Simulation summary

[DFT (r2SCAN)] hcp Ru (10-11)[1-210] symmetric tilt grain boundary containing F, replacing Ru at the most open boundary site, coverage of one solute atom per 0.66 nm² (remark: this method missed its lab check): segregation energy from a substitutional site in bulk Ru (negative if bound) = -0.19 eV